First-principles data

formula & symmetry & case & functional & energy relative to the unstrained cell [meV/atom] & uniaxial stress, positive in tension [GPa] \\
\hline
Ca$_3$ScNSb$_2$ & Immm & +1% [010] uniaxial strain, lateral dimensions fixed & DFT-r2SCAN & 0.949 & 1.329 \\